Computed values

According to HSE06 + SOC, electrons in I-Cu2WS4 (I-42m) has a Seebeck coefficient at 600 K and a carrier concentration of 1e+18 cm⁻³ of -698 μV/K, a Seebeck coefficient at 600 K and a carrier concentration of 1e+19 cm⁻³ of -500 μV/K, a Seebeck coefficient at 600 K and a carrier concentration of 1e+20 cm⁻³ of -308 μV/K and a Seebeck coefficient at 600 K and a carrier concentration of 1e+21 cm⁻³ of -153 μV/K.

At the DFT (r2SCAN) level, thiospinel CuRh$_2$S$_4$ shows an avg. on-site spring constant k of Cu of 87 N/m, an avg. on-site spring constant k of Rh of 206 N/m and an avg. on-site spring constant k of S of 170 N/m.

At the r2SCAN+U level, CaFeTi(PO4)3 (R3c) shows an rms vibrational amplitude of calcium along a single axis at T = 0 K of 0.053 Å, an rms vibrational amplitude of iron along a single axis at T = 0 K of 0.039 Å, an rms vibrational amplitude of titanium along a single axis at T = 0 K of 0.038 Å, an rms vibrational amplitude of phosphorus along a single axis at T = 0 K of 0.039 Å and an rms vibrational amplitude of oxygen along a single axis at T = 0 K of 0.061 Å.

According to HSE06 + SOC, n-type carriers in ScPtBi (F$\bar{4}$3m) has a highest power factor normalised by the relaxation time at 300 K of 3.6 ×10¹⁰ W/(m K² s), a highest power factor normalised by the relaxation time at 600 K of 25 ×10¹⁰ W/(m K² s) and a highest power factor normalised by the relaxation time at 900 K of 63 ×10¹⁰ W/(m K² s).

According to DFT (r2SCAN), Ba$_3$Si$_2$B$_6$O$_{16}$ (P$\bar{1}$) has a frequency of the strongest IR mode of 928 cm-1, a maximum IR mode intensity of 3357 km/mol, a sum of IR intensities of 23011 km/mol and a highest polar longitudinal optical phonon frequency of 1448 cm-1.

At the r2SCAN+rVV10 level, Sn$_2$TeAt$_2$ (R$\bar{3}$m) (300 K) shows a size of cubic forces relative to harmonic forces in per cent for classical thermal motion of 26, a 100 × τ$_{4ph}$⁻¹/τ$_{total}$⁻¹ for heat-carrying modes of 12 and a tunnelling contribution as a percentage of thermal conductivity of 13.

According to r2SCAN+U, MnNbO$_3$ (P$\bar{1}$) (300 K) has a wavenumber below which vibrational modes carry 50% of the heat current of 67 cm-1 and a wavenumber below which vibrational modes carry 90% of the heat current of 193 cm-1.

At the r2SCAN+U and HSE06 level, Sr$_2$MnSn$_2$O$_8$ (C2/m) shows a high-frequency dielectric constant of 3.79, a lattice contribution to the permittivity ε$_{latt}$ of 6.44, an index of refraction of 1.95, a double refraction of 0.227, a sub-bandgap reflectance of 0.103 and an α$_{el}$ of 20.9 Å³ per formula unit.

According to r2SCAN+rVV10, C$_2$H$_8$Cl$_2$MnN$_4$O$_2$ (Iba2) has a constant-volume specific heat (Cv, 298 K) of 0.962 J g⁻¹ K⁻¹.

According to DFT (r2SCAN), Zn$_2$Si$_2$SbAs$_3$ (C2) (600 K) has a frequency ω at which the normalized cumulative κ$_L$ of 100 nm grains reaches 50% of 60 cm-1 and a frequency ω at which the normalized cumulative κ$_L$ of 100 nm grains reaches 90% of 139 cm-1.

According to r2SCAN+U and HSE06, barium cobalt vanadate (R$\bar{3}$) has a frequency of the strongest IR mode of 714 cm-1, a maximum IR mode intensity of 5621 km/mol, a sum of IR intensities of 9630 km/mol and a highest polar longitudinal optical phonon frequency of 965 cm-1.

At the DFT (r2SCAN) level, matlockite (lead chlorofluoride) shows a vib. free energy (50 K) of 25 meV/atom, a vib. free energy (100 K) of 19 meV/atom, a vib. free energy (200 K) of -6 meV/atom, a vib. free energy (298 K) of -42 meV/atom, a vib. free energy (600 K) of -197 meV/atom and a vib. free energy (1000 K) of -461 meV/atom.